Calculated properties

Crystal	Symmetry	Theory	Energy of mixing ΔE_mix (reference states: HgTe and MgTe, both in space group F-43m) [meV atom⁻¹]
ordered Mg0.5Hg0.5Te	P-4m2, No. 115	SOGGA	13.97